DFT results

compound & system & theory & remark & lower bound on log10(r$_{uptake}$ on Cu(111) / r$_{uptake}$ on SiO$_{2}$) at 150 °C & lower bound on log10(r$_{uptake}$ on Cu(111) / r$_{uptake}$ on SiO$_{2}$) at 250 °C & lower bound on log10(r$_{uptake}$ on Cu(111) / r$_{uptake}$ on SiO$_{2}$) at 350 °C & upper limit of the common logarithm of the uptake rate on Cu(111) divided by that on SiO$_{2}$, 150 °C & upper limit of the common logarithm of the uptake rate on Cu(111) divided by that on SiO$_{2}$, 250 °C & upper limit of the common logarithm of the uptake rate on Cu(111) divided by that on SiO$_{2}$, 350 °C \\
\hline
bare Cu(111) as against amorphous SiO$_{2}$ with 4.1 × 10¹⁴ OH/cm² & initial uptake of bis(cyclopentadienyl)dimethylhafnium after the inhibitor trimethoxy(propyl)silane (100 Pa; a layer with a one-molecule gap in each cell wherever it stays), precursor pressure at the surface 10 Pa & transition-state theory on rev-vdW-DF2//r2SCAN+rVV10 (no better than guessing on published processes) & this method missed its lab check on sticking probabilities; first steps on ideal surfaces, not a film's selectivity; one patch of a glass that a learned potential made; the limits are for a further step that takes 1 s or no time; the slab has a lower form; this approach missed its lab check on selectivity; uptake on Cu(111) may be too high & -12.9 & -11.8 & -10.4 & -7.3 & -7.0 & -6.4 \\